Calculated properties

one Pb atom on a free-standing octahedral (1T) HfSe2 monolayer missing one Se atom from its upper face, activated state for permeation through the membrane by r2SCAN+rVV10 (remark: the spin state depends on the k-mesh) => Hirshfeld spin moment of Pb 0.00 Bohr magnetons, N↑ − N↓ 0.0 Bohr magnetons